| compound | symmetry | functional | result | lab value |
|---|---|---|---|---|
| Li2FeAlO4 | C222_1 | r2SCAN+U | shear elastic modulus 41 GPa; Young's modulus (Y) 108 GPa | - |
| Bi7IrSb24S48 | P1 | r2SCAN+D4 | compression modulus 27 GPa | - |
| Ca23ZnSn4O32 | Cmmm | PBEsol | total magnetic moment per atom 0.0 μB/atom | - |
| Ni3Si | I4/mmm | r2SCAN | E_form -0.4 eV/atom | Ni3Si (Pm-3m): formation enthalpy -149 kJ/mol, or -0.386 eV/atom (298 K) |